Simulation summary

r²SCAN+rVV10 predicts that a Si atom (in I2Si; bonded to 2 I, and to 2 O of the surface) of the adsorbed product of the step O-H* + O-SiI3* → (O)2SiI2* + HI (earlier: SiI4 binds at O-H and loses I as HI) on amorphous SiO2 with 4.1 OH groups/nm² (adsorbate coverage of 0.69 per nm²) (remark: one small patch, and a learned potential made the glass; the surface is metastable, as it has a lower form; the product may have lower forms) has a shortest Si-I bond distance of 2.42 angstrom, a longest Si–I bond length of 2.43 angstrom, a shortest Si(adsorbate)–O(surface) bond length of 1.63 angstrom, a largest Si(adsorbate)–O(surface) bond distance of 1.65 angstrom and a height along the surface normal, measured from the adsorbate-free slab's topmost heavy atom of 0.6 angstrom. DD-RSH-CAM gives a substitutional Sc impurity at the Hf site (ScHf) in HZO (Cmmm, no. 65) a Δr(Sc) from the lattice site, q = +1 of 0.24 angstrom. LAK on r²SCAN geometries gives W-substituted rutile GeO2 (P42/mnm) ([W] = 2.2×10²¹ cm⁻³, 6.25% of Ge sites) (neutral dopant array, unrelaxed cell (undoped r2SCAN lattice), site symmetry mmm, SOC off) (remark: not checked against measurements; another form is close in energy, and other methods may prefer it) a fraction of the conduction band edge state on tungsten of 0.9 % and a CBM exchange splitting ΔE_ex (minority − majority) of 0.033 eV. RPBE//rev-vdW-DF2 gives N2 adsorbed on Ru(0001) already carrying 5.9 Cl adatoms per square nanometre (surface cell area 1.02 nm²) (remark: the same calculation in rev-vdW-DF2 missed its lab check on clean surfaces) a ΔE_ads (negative for stable adsorption) of -0.28 eV and an adsorption energy difference from the bare surface (positive if weaker) of 0.03 eV. r²SCAN+rVV10 predicts that Hf0.5Zr0.5O2:Eu (Pca2₁, 12.5% cation-site substitution, 3.12% of O sites vacant for charge balance) (fully relaxed, single Hf14Zr14Eu4O62 SQS) (remark: not checked against measurements) has an average high-frequency dielectric constant ε_∞ of 4.76. PBE0-D3(BJ)/SMD//B3LYP-D4 with 12 explicit outer waters predicts that the aqueous half-reaction [As(C6H4O2)(OH)4]⁻ + 2 e⁻ ⇌ [AsO2(C6H4O2)]³⁻ + 2 H2O (ligand, in any protonation state: catecholate) (remark: the method's mean absolute error on like measurements is 0.19 V) has a standard reduction potential on the SHE scale of -0.27 V. HSE06 + one-dimensional multiphonon theory gives a substitutional Mg impurity at the Sn site (MgSn) in rutile tin dioxide (P4_2/mnm, no. 136) (spin state with total moment 2 μB for defect charge 0 and 1 μB for defect charge -1) (remark: the carrier changes its orbital on the way; from an extrapolated curve; other routes probably dominate; such values missed their lab check badly, and real capture can be far faster) a direct non-radiative multiphonon capture cross-section for electrons at room temperature, defect initially in charge state 0 of 7.7e-21 cm², a direct non-radiative multiphonon capture cross-section for electrons at 150 K, defect initially in charge state 0 of 4.4e-21 cm², a direct non-radiative multiphonon capture cross-section for electrons at 450 K, defect initially in charge state 0 of 1.1e-20 cm², an electron trapping coefficient at room temperature via direct multiphonon emission, trap charge state 0 prior to capture of 1.9e-13 cm³/s and an E_a of the electron capture cross section around 300 K, defect initially in charge state 0 of 0.02 eV. r²SCAN + harmonic transition-state theory gives one additional F atom incorporated in an amorphous W2C matrix (average over structural realizations, tunnelling omitted) (remark: not checked against measurements; the glass itself settled at a site, which makes this unsure; a most stable site has a host atom moved to another place, and a lower one may have been missed; the search's rougher settings may have chosen the wrong site or path; the chain of hops may not join up in DFT; an unconverged hop may be higher; for H in metallic glasses such barriers are mostly above the measured ones; a learned potential made the glass; may be off by several orders of magnitude) a log₁₀(D/m² s⁻¹) at 25 °C of -54.6, a log₁₀(D/m² s⁻¹) at 100 °C of -45.0 and a log₁₀(D/m² s⁻¹) at 400 °C of -28.0. HISS predicts that a Ga dangling bond (backed by three N) with added NH2 near the interface of HfO2 on GaN(0001) (0.7 Å into the GaN from interface 1, the Ga face, (0001), of GaN against HfO2) (remark: one site in one model; shallow levels aren't counted; a lower structure may be missing; the passivant also bonds to other atoms; its depth differs with its charge) has an equilibrium trap charge state with the Fermi level at E_v of GaN of 2 e and a stable charge q at the GaN conduction-band edge Fermi level position of 0.00 e. PBEsol ΔSCF on r²SCAN+rVV10 geometries gives a C atom (in C6H15O3Si; bonded to 3 H and C; one of 3 alike) of reacted Si(OEt)4 (split into C6H15O3Si (on Hf and O) and C2H5O (on Hf)) on bare monoclinic HfO2(001) (coverage 0.95 per nm²) (remark: not checked against measurements; the surface is metastable, as it has a lower form; other products may be lower) a ΔE_B(C 1s) versus C bonded to 3 H and C in Si(OEt)4 vapour of 0.59 eV. G0W0@ωB97X-D3(BJ)//ωB97X-D3(BJ) predicts that gaseous PtMe3(NH2) (name: amidotrimethylplatinum) (remark: not checked against measurements) has a BE of occupied level 7 (levels counted from the highest, degeneracies grouped) of 13.2 eV, a BE of occupied level 8 (levels counted from the highest, degeneracies grouped) of 13.3 eV, a BE of occupied level 9 (levels counted from the highest, degeneracies grouped) of 13.8 eV, a BE of occupied level 10 (levels counted from the highest, degeneracies grouped) of 14.0 eV, a BE of occupied level 11 (levels counted from the highest, degeneracies grouped) of 14.7 eV and a BE of occupied level 12 (levels counted from the highest, degeneracies grouped) of 14.7 eV. HSE06 gives a substitutional Ir impurity at the Si site (IrSi) in β-silicon nitride (charge 0, spin 1/2, about Cs symmetry, nucleus: N with 2 Si at 1.71 Å and 1 Ir at 1.86 Å, 1.86 Å from the atom with the most spin) an isotropic part of the nitrogen-14 hyperfine tensor of 12.4 MHz, a ¹⁴N anisotropic hyperfine constant b (A∥ = a + 2b) of 5.19 MHz, a ¹⁴N nuclear quadrupole coupling constant of 0.63 MHz, a quadrupole asymmetry parameter of 0.87, a local spin population from Voronoi analysis of 0.079 electrons and a local s-channel spin population (PAW-sphere projection) of 0.004 electrons. DD-PBE0 on HSE06 geometries gives the La–vacancy complex (LaAl–VO) in alpha-alumina (R-3c, no. 167) (charge +1, spin 1/2, about C1 symmetry, nucleus: O with 4 Al at 1.81 to 1.98 Å, 1.81 Å from the atom with the most spin) a ¹⁷O A_iso of -19.2 MHz, an anisotropic part b of the ¹⁷O hyperfine interaction (A∥ = a_iso + 2b) of -3.47 MHz, a ¹⁷O quadrupolar coupling constant C_Q of 2.43 MHz and a local spin population from Voronoi analysis of 0.025 electrons. PBE0-D3(BJ)/SMD//B3LYP-D4 gives the aqueous cleavage of the Si-O bond of Si(CH3)2-O in the ring Si(CH3)2O(SiH2O)2 (a cluster model of a low-k organosilicate) by H3PO4 (3 further explicit waters, etchant at 1 mol/L, an alternative to the lowest path found, associative path) (remark: this method missed its lab check) a Gibbs free energy of activation ΔG‡ at 25 °C for the greatest climb from the reactants or any previously reached minimum of 105.2 kJ/mol. r²SCAN on HSE06 geometries gives the Bi–C complex (BiSi–CSi) in silicon (charge 0, spin 1/2, about C3v symmetry, nucleus: Si with 4 Si at 2.35 to 2.36 Å, 3.45 Å from the atom with the most spin, mean of 3 alike) (remark: the isotropic part lacks core polarization) a ²⁹Si Fermi contact term of -11.9 MHz and an anisotropic ²⁹Si hyperfine constant b (A∥ = a + 2b) of -0.86 MHz. G0W0@ωB97X-D3(BJ)//ωB97X-D3(BJ) gives gaseous ZnCl2(py) (name: dichloro(pyridine)zinc) (remark: not checked against measurements) a BE of occupied level 20 (levels counted from the highest, degeneracies grouped) of 23.5 eV, a BE of occupied level 21 (levels counted from the highest, degeneracies grouped) of 23.7 eV, a BE of occupied level 22 (levels counted from the highest, degeneracies grouped) of 25.4 eV, a BE of occupied level 23 (levels counted from the highest, degeneracies grouped) of 26.4 eV and a BE of occupied level 24 (levels counted from the highest, degeneracies grouped) of 30.5 eV. TASK on r²SCAN geometries predicts that SnO2 (P42/mnm) doped on the O site at an atomic ratio S/(S + O) = 1.04% (5.7×10²⁰ cm⁻³) (periodic array of neutral dopants, undoped r2SCAN lattice, site symmetry m, no SOC) (remark: not checked against measurements; another form is close in energy, and other methods may prefer it) has a calculated mean energy of the S p level in the gap above the valence band edge of 0.43 eV, a calculated lower bound of the S p defect band in the gap, referenced to the VB edge of 0.42 eV, a calculated sulfur p gap-level top above the VBM of 0.45 eV, an electron occupancy of the S p-derived defect level in the gap of 100 % and a fraction of the S p level in the band gap residing on S of 48 %. r²SCAN+rVV10 gives wurtzite AlN co-doped with Ca (16.7% of cation sites) and Zr (16.7% of cation sites) (biaxially strained (-2%) (0001) film, single Al32Ca8Zr8N48 SQS, coherent polarization reversal through the layered hexagonal phase) a volume per cation site at the transition state of 22.13 Å³, a ratio of lattice constants c/a at the transition state of 1.503 and a calculated band-gap energy (at the transition state) of 1.77 eV. r²SCAN gives a Zn atom (bonded to 5 O at 1.89 to 2.47 Å) in amorphous Ga-Zn mixed oxide with a molar Ga-to-Zn ratio of 1:1 (sample 8, generated by quenching, no defect introduced) (remark: such values missed their lab check; a learned potential made the glass; the sign means little, as η is near 1) a ⁶⁷Zn quadrupole coupling C_Q (eQV_zz/h) of -18.2 MHz and a η (EFG) of 0.95. PBE0-D3(BJ)//ωB97X-D3(BJ) predicts that the product complex of the gas-phase abstraction MoHCp(CO)3 + O → MoCp(CO)3 + OH (triplet electronic state) (remark: not checked against measurements) has a 298 K enthalpy referenced to the isolated reactants of -257.0 kJ/mol. rev-vdW-DF2 gives an ordered monolayer of the thiol C12H26S (R-SH → RS* + ½ H2, R = dodecyl) on bare TiC(100) (remark: this kind of calculation missed its lab check) a coverage Γ of lowest E per molecule (tested at 3.57, 4.29 and 5.36) of 3.57 molecules/nm². rev-vdW-DF2 predicts that the reaction Ir(hfac)(CO)2* → Ir(hfac)(CO)* + CO* on Ir(211) precovered with 7.7 NH per nm² (1.82 nm² cell, hfac: hexafluoroacetylacetonate) (remark: this method missed its lab check on clean surfaces' barriers; it binds differently on the clean surface; the top lies below the separated reactants or products) has a coverage-induced shift of the transition-state energy from its clean-surface value, both relative to the gas phase of 2.52 eV. r²SCAN ΔSCF on HSE06 geometries gives an Al atom (bonded to 3 O at 1.74 to 1.82 Å and 2 Al at 2.54 to 2.84 Å; 1.5 Å from the defect's centre; 4.3 Å into the amorphous Al2O3 from the interface) at an O vacancy (charge 0; 3.7 Å into the amorphous Al2O3 from the interface) in a stack of amorphous Al2O3 on amorphous SiO2 (remark: atoms' shifts narrowly missed their lab check; one small model of the interface; the frozen core made Al's shifts 12% off in test molecules) an Al 2p core-level shift relative to the same atom in the defect-free structure of -0.66 eV. LAK on r²SCAN+rVV10 geometries gives 2H-phase WSe2 (P63/mmc) with 2.08% Ge-for-Se substitution (dopant concentration 6.7×10²⁰ cm⁻³) (bulk layered material, ordered neutral dopants, lattice constants fixed at pristine r2SCAN+rVV10 values, SOC neglected) (remark: not checked against measurements) an energy of the conduction valley at 0.25 of the way from K to H relative to the band edge in the undoped host of 0.263 eV, a change in the conduction valley energy at 0.25 of the K→H path relative to the band edge due to doping of -0.010 eV and a depth of the valence valley at K below the valence band edge in the undoped host of 0.222 eV. PBEsol ΔSCF on r²SCAN+rVV10 geometries predicts that an O atom (bonded to C and Al; accepting an H bond from N) of intact adsorbed AlMe2(OiPr) on TiN(111) with a complete NH monolayer at the would-be N positions (adsorbate coverage of 1.08 per nm²) (remark: not checked against measurements; an idealized termination; the hole is probably overscreened in this small cell) has a core-level O 1s binding-energy shift (relative to O bonded to C and Al in gaseous AlMe2(OiPr), after adding the adsorbate-free surface's work function) of -2.99 eV. PBEsol + harmonic transition-state theory on rescaled r²SCAN geometries and vibrations gives C interstitial migration in RuTi (Pm-3m, no. 221) (remark: not checked against measurements) a log₁₀ D (D in m²/s) at 100 °C of -30.4, a log₁₀ D (D in m²/s) at 400 °C of -19.7, a log₁₀ D (D in m²/s) at 800 °C of -14.7, a diffusion activation energy Q (from the slope of the Arrhenius plot at 400 °C) of 1.78 eV and a log₁₀ of the diffusivity prefactor in m²/s at 400 °C of -6.4. r²SCAN with a full core hole gives an O atom (neighbours Zn at 1.91 Å (which has 4 O), Ga at 1.91 Å (4 O), Zn at 1.96 Å (4 O), In at 2.26 Å (6 O); 2.78 Å from the defect) at an O vacancy (charge 0; the missing O was bonded to 2 In and 1 Zn; nearest metals In at 2.0 Å, Zn at 2.3 Å, In at 2.6 Å, Zn at 2.6 Å and In at 3.0 Å) in amorphous In-Ga-Zn oxide (In:Ga:Zn = 2:1:3) (1 eV broadening, energy scale calibrated to ZnO's measured peak) (remark: not checked against measurements; a learned potential made the glass; it may ionize in a larger cell) an O K-edge absorption cross section at the 1st of 3 peaks of 1.04 Mb, a σ_peak (O K-edge, 2nd of 3 peaks) of 1.05 Mb and a σ_abs at the 3rd of 3 O K-edge peaks of 0.41 Mb. r²SCAN gives substitutional N on a threefold-coordinated Ge site with three Ge neighbors near the SiO2/Ge(001) interface (distance from interface 2 into the Ge: 1.0 Å) (remark: one site in one model; shallow levels aren't counted) a charge state of lowest formation energy over the whole Ge band gap of 0.00 e. r²SCAN predicts that an O atom (bonded to 1 In, 1 Ga and 1 Zn; to 1 In, 2 Ga and 1 Zn without the defect; 2.76 Å from the defect) at an O vacancy (charge +2; the missing O was bonded to 1 In and 2 Zn; nearest metals Zn at 1.9 Å, Zn at 2.2 Å, Zn at 2.6 Å, In at 3.0 Å and In at 3.4 Å) in amorphous In-Ga-Zn oxide (In:Ga:Zn = 1:1:4) (remark: not checked against measurements; a learned potential made the glass; without the cell's charged background, about 0.2 eV higher per unit of positive charge; with the core hole its sign may differ) has an initial-state O 1s core-level binding energy shift relative to the O average in the defect-free film of -0.09 eV and an initial-state contribution to the O 1s binding energy shift, referenced to the same atom with no defect present of -0.35 eV. r²SCAN on HSE06 geometries gives the Si–Sr complex (SiZr–SrZr) in monoclinic zirconia (charge -1, spin 1/2, about C1 symmetry, nucleus: O with 3 Zr at 2.03 to 2.14 Å, 2.68 Å from the atom with the most spin) (remark: this charge is never the stable one; in a test radical the isotropic part was over 25% off the all-electron value) a ¹⁷O A_iso of -9.11 MHz and an anisotropic part b of the ¹⁷O hyperfine interaction (A∥ = a_iso + 2b) of -6.58 MHz. HSE06 gives the Sn–vacancy complex (SnGa–VN) in gallium nitride (charge +1, spin 1/2, about C1 symmetry, nucleus: N with 3 Ga at 1.95 Å and 1 Sn at 2.10 Å, 5.05 Å from the atom with the most spin) a local p-channel spin population (PAW-sphere projection) of 0.030 electrons. HSE06 (partly with r²SCAN force constants) + T-matrix predicts that Ti on In's site in wurtzite InN (P63mc) (charge +1) (remark: not checked against measurements; the defect's scattering is probably a little low; a charged defect's resonance can depend on the cell's size; from a small supercell, whose images affect the defect strongly) has a lowest resonance frequency in phonon scattering from the phase shifts, including broad resonances of 4.9 THz.